| Compound | Space group | Theory | Vibrational free energy at 50 K [meV per atom] | Vibrational free energy at 100 K [meV per atom] | Vibrational free energy at 200 K [meV per atom] | Vibrational free energy at 298 K [meV per atom] | Vibrational free energy at 600 K [meV per atom] | Vibrational free energy at 1000 K [meV per atom] |
|---|---|---|---|---|---|---|---|---|
| In2AlVO6 | R3 | r2SCAN+U | 69 | 68 | 61 | 47 | -32 | -193 |
| ErHCl | R-3m | r2SCAN+rVV10 | 89 | 86 | 73 | 52 | -45 | -223 |
| ZnSc2GeO6 | R3 | r²SCAN | 69 | 68 | 60 | 46 | -34 | -195 |
| ErScS3 | Pnma | r²SCAN | 38 | 34 | 18 | -8 | -131 | -352 |
| CsPdCl3 | Ibam | r2SCAN+rVV10 | 26 | 18 | -9 | -47 | -207 | -478 |
| Y3AgGeS7 | P63 | r²SCAN | 37 | 34 | 17 | -10 | -134 | -358 |
| Sr3YCoO6 | R-3c | r2SCAN+U | 56 | 55 | 45 | 27 | -67 | -248 |
| dipotassium triselenide | Cmc21 | r2SCAN+rVV10 | 20 | 13 | -14 | -54 | -218 | -496 |
| CaGd2O4 | Pnma | r²SCAN | 50 | 48 | 36 | 15 | -89 | -284 |
| TlSn2Cl5 | I4/mcm | r2SCAN+rVV10 | 18 | 10 | -21 | -63 | -237 | -528 |
| tetragonal PdO | P42/mmc | r²SCAN | 65 | 63 | 54 | 37 | -52 | -225 |
| CoMn2Ti2S8 | C2/m | r²SCAN | 40 | 38 | 24 | 0.0 | -115 | -325 |